Computed values

GeSi2N4 (space group P2_1/m) | GFN1-xTB (tight binding) | directionally averaged hole effective mass (harmonic mean): 2.097 m_0
TiMoRh3Co3 (space group P4mm) | DFT-PBEsol | a: 3.686 Å | unit-cell parameter c: 7.330 Å | volumetric mass density: 10.49 g/cm3 | mean NN distance: 2.537 Å | minimum distance from Mo to its nearest neighbors: 2.470 Å | maximum first-shell Mo–neighbour separation r_max: 2.626 Å
PbZnSSe (space group Pmm2) | DFT (LDA) | computed VBM–CBM gap: 0.00 eV
VNbO4 (space group Pmma) | DFT-PBE | E_form: -2.41 eV/atom
WMoO6 (space group P4cc), (001) plane strained biaxially by +0.5% | DFT-PBE (remark: doubtful: the result may have an error that comes from the set-up or the analysis) | conduction-band effective mass: 0.23 m_0
Ge3C5 (space group P-43m) | DFT-PBEsol | lowest optical-branch frequency at the BZ center (negative for an imaginary mode): 222.0 cm^-1
GeHfO2S (space group P4/mmm) | SevenNet-0 (machine-learned potential) | C44: 19.14 GPa | Voigt-Reuss-Hill Poisson ratio ν_VRH: 0.314
δ-tantalum(III) nitride (space group Fm-3m) | HSE03 | computed VBM–CBM gap: 0.00 eV [experiment: band gap = 0 eV (NaCl type, a metal, no gap)]
filled skutterudite LaCo4P12 | DFT-PBE | maximum site-projected spin moment: 0.000 Bohr magnetons
PtPdGeSi (space group Pm), uniaxial strain ∥ [100]: -1% | DFT-PBEsol | maximum first-shell Si–neighbour separation r_max: 2.893 Å | average lateral strain: 0.354 %
B1 silver monochloride | PET-OMAD-S (machine-learned potential) | compression modulus: 53 GPa [experiment: bulk modulus = 44.1 GPa]
bismuth triselenide (Bi2Se3), sheet | DFT-PBE | E_form: -0.38 eV/atom
VSn3S7Se (space group P3m1), (0001) plane strained biaxially by +1% | DFT (LDA) | density of states N(E) averaged over approximately EF ± 0.4 eV: 0.313 states/eV per atom | spin polarization P close to the Fermi level: 69.20 % | maximum site-projected spin moment: 1.562 Bohr magnetons
diamond cubic elemental tin, (001) plane strained biaxially by +0.75% | PET-OMat-S (machine-learned potential) | strain-induced change in total energy: 0.449 meV per atom | mean in-plane stress σ∥ (positive = tensile): 0.280 GPa
Mg3Al2N4 (space group C2/c) | DFT-r2SCAN | conduction-band effective mass: 0.29 m_0
Ti3IrSi4 (space group Pm), uniaxial strain ∥ [100]: -1.5% | DFT-r2SCAN | volume: 14.3 Å³ per atom
CuAu-ordered InGaSb2 | DFT-r2SCAN | volume: 32.0 Å³ per atom
VMoN2 (space group P-6m2), uniaxial ε_[11-20] = +1.5%, ε⊥ = 0 | DFT-PBE | computed VBM–CBM gap: 0.00 eV
GaAlSb2 (space group R3m), -2.4% biaxial strain in the (0001) plane | DFT-PBEsol | lowest optical-branch frequency at the BZ center (negative for an imaginary mode): 42.99 cm^-1
HfNbGe2Si2 (space group C2), uniaxial strain ∥ [010]: +1% | DFT-PBE | density of states N(E) averaged over approximately EF ± 0.2 eV: 0.293 states/eV per atom | strain-induced change in total energy: 1.185 meV per atom | uniaxial normal stress (compression negative): 2.357 GPa
MgZn5Se3Te3 (space group P3m1) | vdW-DF-cx | volume: 27.0 Å³ per atom
Hg3SSeTe (space group P3m1) | Stillinger-Weber (force field) | G_VRH: 16.69 GPa | polycrystalline Young's modulus (Hill): 45.11 GPa | C11: 70.96 GPa | C12: 39.98 GPa | C13: 38.21 GPa | C33: 82.34 GPa
CaZnZr2O6 (space group P4/mmm) | DFT-PBEsol | E_form: -2.59 eV/atom
HgZnSe2 (space group P3m1) | DFT-PBE | volume: 27.1 Å³ per atom